First-principles data

crystal & symmetry & system & theory & remark & base-10 logarithm of the permeability in atoms per meter per second at 100 °C & base-10 logarithm of the permeability in atoms per meter per second at 400 °C & base-10 logarithm of the permeability in atoms per meter per second at 800 °C \\
\hline
OsAl intermetallic & Pm$\bar{3}$m, no. 221 & nitrogen diffusing interstitially, p(NH$_3$) = p(H$_2$) = 1 bar, assuming a dilute solution and no compound formation & r2SCAN+rVV10 + harmonic transition-state theory on rescaled r2SCAN geometries and vibrations & not checked against measurements & -23.2 & -2.1 & 8.0 \\
NbN & P-6m2 & H migration by the interstitial mechanism, no tunneling, in the fastest direction, along [001], under 1 bar of H2, as if the solution stayed dilute and no compound formed & PBEsol + harmonic transition-state theory on rescaled r2SCAN geometries and vibrations & not checked against measurements & -6.6 & 5.2 & 10.6 \\
IrAl intermetallic & Pm$\bar{3}$m, no. 221 & chlorine diffusing interstitially, Cl$_2$ pressure of 1 bar, dilute limit assumed, compound phases excluded & r2SCAN+rVV10 + harmonic transition-state theory on rescaled r2SCAN geometries and vibrations & not checked against measurements; the real crystal is probably full of vacancies, unlike this ideal one; the small cell strains the interstitial, raising its energy; the small cell strains the saddle, raising its energy & -105.3 & -50.5 & -25.0 \\
Ni & Fm$\bar{3}$m, no. 225 & chlorine diffusing interstitially, ferromagnetic state, Cl$_2$ pressure of 1 bar, extrapolated from the dilute limit, ignoring compound formation & r2SCAN + harmonic transition-state theory on rescaled RPBE geometries and vibrations & not checked against measurements; this functional tends to overestimate metals' moments & -55.6 & -22.9 & -7.7 \\
Rh & Fm$\bar{3}$m, no. 225 & helium diffusing interstitially, at 1 bar He, assuming a dilute solution and no compound formation & r2SCAN+rVV10 + harmonic transition-state theory on rescaled r2SCAN geometries and vibrations & not checked against measurements; rough, as the barrier is comparable to kT & -56.3 & -24.0 & -9.0 \\
titanium nitride (Ti$_2$N) & P4$_2$/mnm, no. 136 & fluorine diffusing interstitially, parallel to [001] (fastest direction), F$_2$ pressure of 1 bar, dilute-solution approximation, ignoring compound precipitation & r2SCAN+rVV10 + harmonic transition-state theory on rescaled r2SCAN geometries and vibrations & not checked against measurements; beyond the dilute limit, so only a formal value & 55.3 & 38.5 & 30.8 \\
nickel silicide (NiSi) & Pnma, no. 62 & helium diffusing interstitially, on the way He takes a site of Si and pushes that atom out, in the fastest direction, along [010], under 1 bar of He, as if the solution stayed dilute and no compound formed & r2SCAN+rVV10 + harmonic transition-state theory on rescaled r2SCAN geometries and vibrations & not checked against measurements & -50.1 & -20.5 & -6.8 \\
titanium nitride (TiN) & Fm$\bar{3}$m, no. 225 & hydrogen diffusing interstitially, H$_2$ pressure of 1 bar, dilute-solution approximation, neglecting tunneling and compound formation & RPBE + harmonic transition-state theory on rescaled r2SCAN geometries and vibrations & not checked against measurements & -18.8 & -1.8 & 6.0 \\
Al$_3$Sc intermetallic & Pm$\bar{3}$m, no. 221 & nitrogen diffusing interstitially, p(NH$_3$) = p(H$_2$) = 1 bar, assuming a dilute solution and no compound formation & r2SCAN+rVV10 + harmonic transition-state theory on rescaled r2SCAN geometries and vibrations & not checked against measurements; beyond the dilute limit, so only a formal value & 10.1 & 16.1 & 19.1 \\
CoAl & Pm-3m & Cl migration by the interstitial mechanism, under 1 bar of Cl2, as if the solution stayed dilute and no compound formed & RPBE + harmonic transition-state theory on rescaled r2SCAN geometries and vibrations & not checked against measurements; run without spin, though r2SCAN would give the crystal moments; the small cell strains the interstitial, raising its energy; the small cell strains the saddle, raising its energy & -81.5 & -37.3 & -16.8 \\
Pt & Fm$\bar{3}$m, no. 225 & hydrogen diffusing interstitially, H$_2$ pressure of 1 bar, dilute-solution approximation, neglecting tunneling and compound formation & r2SCAN + harmonic transition-state theory & this method missed its lab check on activation energies; run without spin, though r2SCAN would give the crystal moments; rough, as the barrier is comparable to kT & 10.9 & 14.7 & 16.4 \\
tantalum nitride (TaN) & P$\bar{6}$2m, no. 189 & fluorine diffusing interstitially, fluorine substitutes for and ejects a lattice nitrogen atom during migration, along [001], where diffusion is fastest, exposed to F$_2$ gas at 1 bar, hypothetical dilute solid solution with no compound formed & r2SCAN + harmonic transition-state theory & not checked against measurements; a lower path may have been missed; beyond the dilute limit, so only a formal value & -28.1 & -7.5 & 2.0 \\